crystal & symmetry & case & functional & remark & formation energy [eV] \\
\hline
SiGe5N8 & Pm & neutral N vacancy (site 3 of 8), 28-atom cell, from the pure elements & PBE+D3(BJ) & doubtful: it includes the strain energy of another functional's geometry & 2.35 \\
Zr4CN3 & Pm-3m & neutral C interstitial, 32-atom cell, from the pure elements & GGA-PBEsol & - & 4.51 \\
GaSiGe$_2$ & P1, no. 1 & neutral Ga vacancy (next to 3 Ga, 4 Ge and 3 Si), 32-atom supercell, elemental reference states & DFT-LDA & doubtful & 0.82 \\
In$_2$AlP$_2$As & P3m1, no. 156 & neutral Al-on-P antisite (next to 1 Al and 3 In), 24-atom supercell, elemental reference states & DFT-LDA & doubtful: it includes the strain energy of another functional's geometry & 2.42 \\
TiSiC2 & P3m1 & neutral Si vacancy, 36-atom cell, from the pure elements & DFT-LDA & doubtful: it includes the strain energy of another functional's geometry & 5.51 \\
rhombohedral molybdenum diboride & - & neutral B vacancy (site 1 of 2), supercell of 24 atoms, under molybdenum-rich conditions & SevenNet-l3i5 (machine-learned potential) & - & 1.24 \\
GeSi2N4 & Cc & neutral Si-on-Ge antisite, 28-atom cell, from the pure elements & GGA-PBE & - & -2.45 \\
TaWS2Se2 & P3m1 & neutral Ta vacancy, 24-atom cell, from the pure elements & r²SCAN+D3(BJ) & - & 4.56 \\